First-principles data

compound; system; method; DOS near EF (about ±0.2 eV) [states/eV per atom]; mean Fermi velocity ⟨vF⟩ [10⁵ m/s]
CrB-type NiB; +0.75% strain applied along the [001] axis; WC; 0.283; 4.832